PBEsol gives orthorhombic GaIrMg [Pnma, No. 62] a density of 9.74 g/cm³ and a states at Fermi level of 0.39 per eV per atom. PBEsol predicts that Pt4CdTlB2 [I-42m] has a density of 12.42 g/cm³, an energy above competing phases of 96 meV/atom and a states at Fermi level of 0.17 per eV per atom. r²SCAN+rVV10 predicts that monoclinic Cd4HgSe4Te2Zn [C2, No. 5] has a density of 6.08 g/cm³, an energy above competing phases of 28 meV/atom and a cohesive energy of 2.55 eV/atom. r2SCAN predicts that rhombohedral ordered Sn0.5Ge1.5O3 [R3, No. 146] has a density of 4.93 g/cm³ and a cohesive energy of 4.81 eV/atom. r2SCAN predicts that Zr11N15 [C2/m] has a density of 5.66 g/cm³, an energy above competing phases of 81 meV/atom, a cohesive energy of 6.87 eV/atom and a states at Fermi level of 0.27 per eV per atom. r2SCAN predicts that rhombohedral AsO3Sc [R-3, No. 148] has a density of 3.65 g/cm³, an energy above competing phases of 43 meV/atom and a cohesive energy of 5.60 eV/atom. r²SCAN+rVV10 predicts that cubic Bi3O12Sb5 [I-43m, No. 217] has a density of 7.19 g/cm³ and a cohesive energy of 4.20 eV/atom. r²SCAN+U predicts that monoclinic Ca8Ni15O40P [Pm, No. 6] has a density of 3.75 g/cm³, an energy above competing phases of 168 meV/atom and a states at Fermi level of 0.10 per eV per atom.